Calculated properties

formula & symmetry & system & functional & remark & result \\
\hline
SiHCl$_3$ adsorbed on Si-terminated PtSi(011) (axes b < a < c) precovered with 5.1 F per nm² & - & surface cell area 1.58 nm² & rev-vdW-DF2 & - & longest intra-adsorbate Cl-Si bond length 2.05 Å; adsorbate Si–H bond length 1.47 Å \\
monoclinic Ga$_2$O$_3$ & - & Al-In pair (AlGa–InGa), charge 0, on the Ga site with 6 O at 1.94 to 2.07 Å, atom: Al with 6 O at 1.86 to 2.00 Å, part of the defect & r2SCAN ΔSCF & such values missed their lab check, which had only other elements & Al 2p core-level shift with respect to Al_Ga in the 0 charge state -0.05 eV; Al 2p BE shift due to initial-state effects, relative to the Al-on-Ga defect at q = 0 -0.05 eV; Al 2p XPS shift due to final-state effects (referenced to aluminum substituting for gallium in the 0 charge state) 0.00 eV \\
wurtzite GaN & P63mc & interstitial Ru, charge +1, spin 1/2, about Cs symmetry, nucleus: Ga with 4 N at 1.83 to 2.08 Å and 1 Ru at 2.28 Å, 2.28 Å from the atom with the most spin & HSE06 & this charge is never the stable one & ⁶⁹Ga quadrupole coupling constant -69.8 MHz; η$_Q$ 0.14; Voronoi spin population of the atom -0.004 electrons; spin-up minus spin-down s occupation in the atom's PAW sphere -0.002 electrons; p-projected spin magnetization within the atom's PAW sphere -0.002 electrons; d-projected spin magnetization within the atom's PAW sphere -0.001 electrons \\
amorphous In-Zn oxide (In:Zn = 1:2) & - & O atom (neighbours Zn at 1.94 Å (which has 4 O), Zn at 2.03 Å (3 O), In at 2.11 Å (5 O), Zn at 2.22 Å (5 O); 3.25 Å from the defect) at an O vacancy (charge 0; the missing O was bonded to 3 In and 2 Zn; nearest metals Zn at 1.6 Å, In at 1.9 Å, In at 2.4 Å, Zn at 2.4 Å and In at 2.7 Å), 1 eV broadening, energy scale calibrated to ZnO's measured peak & LAK with a full core hole on r2SCAN geometries & such values missed their lab check; a learned potential made the glass; includes a lasting rearrangement of the glass & O K-edge absorption onset at a cross section of 0.25 Mb 531.27 eV; O K-edge XAS centroid (528–548 eV) 538.52 eV; photon energy of the 1st of 2 absorption maxima at the oxygen K edge 534.5 eV; O K-edge NEXAFS peak energy (2nd peak out of 2) 539.0 eV \\
V_O defect in the interface region of SiO$_2$ on Ge(001) & - & 0.5 Å into the amorphous SiO2 from interface 1, total charge 0, reaction: Si-Ge + H2O → Si-OH + H-Ge & RPBE & one path at one site in one model; may include a change elsewhere in the stack; not checked against measurements & energy change of the reaction (products minus reactants) 0.31 eV \\
SiH$_3$Cl* dissociation to SiH$_2$Cl* + H* over F-precovered (15.4 nm⁻²), Si-terminated C54-TiSi$_2$(111) & - & surface cell area 1.36 nm² & harmonic transition-state theory on optB88-vdW//rev-vdW-DF2 & the same calculation in rev-vdW-DF2 missed its lab check on clean surfaces' barriers; the layer has a lower arrangement that the search missed; the barrier may be too high, as the path starts above the reactants' lowest state; the surface itself rearranges; counts from the reactant's rearranged layer; the top may be too high, as its layer is in a higher form than the reactant's; may include a further rebuilding of the surface & common logarithm of the reaction probability per surface collision from the gas phase at 300 °C, layer blocking not included -20.6 \\
a free-standing (001) film of 6 cation layers cut from polar orthorhombic (Pca21) Hf0.5Zr0.5O2 & - & polar axis c, Hf and Zr in alternate planes, 1×2 cell, with 2 × (OH⁻ added on the positive face and H⁺ added on the negative face), doped with 1 Ba for Hf and 1 O vacancy per 53 Å² cell, dopants in the middle layers & r2SCAN+rVV10 & not checked against measurements & average effective coordination number (ECN) of barium atoms 7.8; average nearest-neighbor bond length of Ba 2.623 Å; average Bader charge of Ba 1.55 e; minimum distance r$_{min}$ from Ba to the O vacancy site 1.72 Å; mean change of the bond vectors well away from the dopants 0.14 Å \\
α-quartz SiO$_2$ & - & Al-Zr pair (AlSi–ZrSi), charge 0, spin 1/2, about C1 symmetry, nucleus: O with 1 Si at 1.61 Å and 1 Al at 1.73 Å, 2.39 Å from the atom with the most spin & HSE06 & HSE06, which gave the structure, may spread the hole too far & p-projected spin magnetization within the atom's PAW sphere 0.206 electrons \\
OH on Se's site in free-standing monolayer SnSe (puckered) & - & - & HSE06 & a lower bound, as the guest's own compounds aren't counted; not checked against measurements & E$_f$ (q = 0), Sn-rich, μ_O from O$_2$ gas and μ_H from H$_2$ gas -1.33 eV; E$_f$ (q = 0), Se-rich, μ_O from O$_2$ gas and μ_H from H$_2$ gas -0.55 eV \\
Ru(0001) slab with an ordered (2×2) overlayer of O adatoms in threefold hcp positions (¼ monolayer) & - & Co atom (in C12H9Co2O6; bonded to 5 C, and to 2 Ru of the surface) of reacted dicobalt hexacarbonyl tert-butylacetylene (split into C12H9Co2O6 (on O and Ru) and H (on Ru)), surface concentration Γ = 0.57 nm⁻² & r2SCAN ΔSCF on r2SCAN+rVV10 geometries & not checked against measurements; other products may be lower; less sure for a transition metal in a compound & core-level Co 2p3/2 binding-energy shift (relative to Co bonded to 5 C and Co in gaseous CCTBA, after adding the adsorbate-free surface's work function) -2.37 eV; initial-state part of the Co 2p3/2 shift (relative to Co bonded to 5 C and Co in gaseous CCTBA, after adding the adsorbate-free surface's work function) -0.11 eV; final-state (screening) part of the Co 2p3/2 shift (relative to Co bonded to 5 C and Co in gaseous CCTBA, after adding the adsorbate-free surface's work function) -2.26 eV \\
hydrogen-terminated silicon (100)-(2×1) with one hydrogen atom at each end of every dimer & - & band of the C-C stretch of CH bonded to two C (mixed with the Si-C stretch of C bonded to two C and Si; bend of CH bonded to two C; the 4th highest in wavenumber of 4 such; one mode per cell) at the reacting site after the step Si-H* + SiPh(OMe)3 → Si-SiPh(OMe)2* + MeOH, cell area 1.2 nm² & rev-vdW-DF2 & the product may have lower forms & ω$_{harm}$ 1103 cm^-1 \\
the reactant complex of the gas-phase abstraction Cu(P(CH3)3)Cp + NH2 → Cu(P(CH2)(CH3)2)Cp + NH3 & - & doublet & PW6B95-D3(BJ)//ωB97X-D3(BJ) & not checked against measurements & H$_{rel}$ (298 K, separated reactants as zero) -92.0 kJ mol⁻¹ \\